{"compound": "Al2TiO5(010)/orthorhombic BaTiO3(010) stack", "method": "r2SCAN+rVV10", "work of separation [J/m²]": 1.33, "shortest distance across [Å]": 1.83, "interface dipole [eV]": 1.81}
{"compound": "Cr(100)/MoP(10-10) stack", "method": "r2SCAN+rVV10", "work of separation [J/m²]": 3.49, "shortest distance across [Å]": 2.26, "contact potential [eV]": -1.58}
{"compound": "cubic GeTe(110)/ZnTe(110) stack", "method": "r2SCAN+rVV10", "work of separation [J/m²]": 0.61, "shortest distance across [Å]": 2.73, "interface dipole [eV]": -0.16}
{"compound": "Pm-3m LuMg(111) on Pm-3m NbIr3(111)", "method": "r2SCAN+rVV10", "work of separation [J/m²]": 4.16, "shortest distance across [Å]": 2.67, "contact potential [eV]": -2.24}
{"compound": "ZrTe2(0001)/Ca4P2O(101) stack", "method": "r2SCAN+rVV10", "remark": "this method failed a lab check: work of separation", "work of separation [J/m²]": 0.67}
{"compound": "Au(111)/NiGe(101) stack", "method": "r2SCAN+rVV10", "work of separation [J/m²]": 2.44, "shortest distance across [Å]": 2.52, "contact potential [eV]": 0.55}
{"compound": "Pm-3m KMgF3(110) on I-42d ZnCN2(110)", "method": "r2SCAN+rVV10", "work of separation [J/m²]": 0.62, "shortest distance across [Å]": 2.03, "interface dipole [eV]": -0.95}
{"compound": "InN(11-20)/BP(111)B stack", "method": "r2SCAN+rVV10", "work of separation [J/m²]": 2.14, "shortest distance across [Å]": 1.29, "interface dipole [eV]": -0.29}
{"compound": "PtGe(101)/TaSi2(10-10) stack", "method": "r2SCAN+rVV10", "work of separation [J/m²]": 2.98, "shortest distance across [Å]": 2.33, "contact potential [eV]": 0.47}
{"compound": "RbYS2(10-14)/BeO(10-10) stack", "method": "r2SCAN+rVV10", "work of separation [J/m²]": 1.05, "shortest distance across [Å]": 2.28, "interface dipole [eV]": -0.83}
{"compound": "Ca(001) on baddeleyite-structured HfO2(001)", "method": "r2SCAN+rVV10", "remark": "this method failed its lab check", "work of separation [J/m²]": 1.47, "work of adhesion (at most twice the metal's surface energy) [J/m²]": 1.10, "contact angle [degrees]": 0}
{"compound": "Y3Ge4(001)/MgAl2C2(10-11) stack", "method": "r2SCAN+rVV10", "remark": "this method failed a lab check: work of separation", "work of separation [J/m²]": 1.19}